Calculations on the reaction Mo(PhEt)2* → Mo(cyclo[C(CHCH3)CHCHCHCHCH])(PhEt)* + H* on Mo(110) precovered with 9.1 NH per nm² (1.75 nm² cell, PhEt: ethylbenzene) with optB88-vdW//rev-vdW-DF2 (remark: the same calculation in rev-vdW-DF2 missed its lab check on clean surfaces' barriers; the layer rearranges into a higher form than its reference, and a lower one may exist; any barrier to entering the layer is left out) yield an energy of the transition state relative to the gas-phase reactant of -0.24 eV.

Calculations on the reaction Ru(dmbd)(CO)3* → Ru(dmbd)(CO)2* + CO* on Ru(0001) precovered with 7.5 O per nm² (1.59 nm² cell, dmbd: 2,3-dimethylbutadiene) with rev-vdW-DF2 (remark: this method missed its lab check on clean surfaces' barriers) yield an energy of the transition state relative to the gas-phase reactant of -2.15 eV and an energy of the transition state less that on the clean surface, both relative to the gas of 1.41 eV.

With RPBE//rev-vdW-DF2, we obtain for the reaction Rh(cod)(Cp)* → Rh(cyclo[CH2CH2CHCHCH2CHCHCH])(Cp)* + H* on Rh(111) precovered with 10.2 H per nm² (1.57 nm² cell, cod: 1,5-cyclooctadiene) (remark: any barrier to entering the layer is left out) an energy of the transition state relative to the gas-phase reactant of 1.11 eV.